When an atomically thin sheet of 1T-tin diselenide (1L) is calculated with PBE+D3, the ionization energy is 5.96 eV.
When YTi2Ga4 in I4/mmm is calculated with DFT (LDA), the density of states within about 0.4 eV of the Fermi level is 0.775 states/eV per atom.
Experiment gives bulk LaLuO3 (perovskite, Pnma) an optical gap of 5.6 eV. We ran PBE0@PBE on a lanthanum lutetium oxide(11-20) slab in P3m1 (3.8 Å thick layer) and found that its calculated band gap is 5.18 eV.
We ran PBE+U on a Cl-on-O substitution (Cl_O) (next to 4 Ti) in Ti3Hf3N4O6 in Amm2 (with 16.7% chlorine) and found that its net spin moment of the cell is 1 μB and its largest spin moment on one atom is 0.965 μB.
When an As-on-Se substitution (As_Se) (site 1 of 2) in Mo2SSe2Te in P3m1 (with 12.5% arsenic) is calculated with PBE+D3(BJ), the lattice constant a is 3.293 Å, the lattice constant c is 12.66 Å, the mean distance from the doped site to its 3 nearest neighbours is 2.516 Å and the change in volume per atom is -0.995 %.
When HfGeW2O10 in Pmm2 is calculated with rVV10 (remark: doubtful: it includes the strain energy of another functional's geometry), the energy of mixing from HfWO5 and GeWO5 in the Pmma structure is -15.04 meV/atom.
We ran DFT-PBE on a CrMo3N4(11-20) slab in P-6m2 (7.0 Å thick layer) (remark: doubtful) and found that its work function is 4.24 eV.
When a (010)-oriented slab of zirconia (around 8 angstroms thick, outermost zirconium swapped out for tin) is calculated with DFT (LDA), the ionization energy is 6.02 eV.
When an Ag2La(110) slab in Imma (8.0 Å thick layer) is calculated with DFT-PBEsol, the mean distance to the nearest neighbour is 2.865 Å, the distance between the film's outermost nuclei is 7.131 Å and the shortest distance between two atoms is 2.751 Å.
We ran PET-OMat-S (machine-learned potential) on a Ni2GeSi(010) slab in P21/m (8.4 Å thick layer) and found that its surface energy is 1.50 J/m2.
We ran HSE06@PBE on an atomically thin sheet of 2H-tungsten ditelluride (N = 4 layers) and found that its calculated smallest direct gap is 1.556 eV.
We ran SCAN on the neutral Cd vacancy (V_Cd) (site 4 of 4) in Cd2PbSeTe2 in Cm (36 atoms per supercell, pure elements as reference) (remark: doubtful: it includes the strain energy of another functional's geometry) and found that its defect formation energy is 2.34 eV.
When an Al3NiPt(11-20) slab in P3m1 (6.2 Å thick layer) is calculated with WC, the density of states within about 0.2 eV of the Fermi level is 0.379 states/eV per atom.
When the neutral N vacancy (V_N) in gallium nitride in R-3m (28-atom simulation cell) is calculated with DFT-PBEsol, the mean outward shift of the defect site's first shell of neighbours is -0.247 Å and the largest shift of a host atom is 0.247 Å.
When a Mg-on-Li substitution (Mg_Li) in rock-salt lithium chloride (substitution level 1/16) is calculated with DFT-PBE (remark: doubtful: it includes the strain energy of another functional's geometry), the substitution energy is 3.18 eV.
When a B20 RuGe(001) slab (7.2 Å thick layer) is calculated with DFT-PBE, the work function is 4.62 eV.